compound, system, method, remark, quadrupole coupling C_Q of ¹⁷O [MHz]
"InGaZnO4 (amorphous, quench rate = 270 K/ps)", "O atom (bonded to 2 Ga and 1 Zn; 3.53 Å from the defect) at interstitial H (charge -1; as a hydroxyl; nearest metals In at 2.7 Å, In at 2.8 Å, Ga at 3.2 Å, In at 3.5 Å and Zn at 3.5 Å)", HSE06 on r²SCAN geometries, "such values missed their lab check; a learned potential made the glass; it may ionize in a larger cell; metals trap two of the electrons, and in HSE06 such forms are almost never as stable as charge +1", 4.96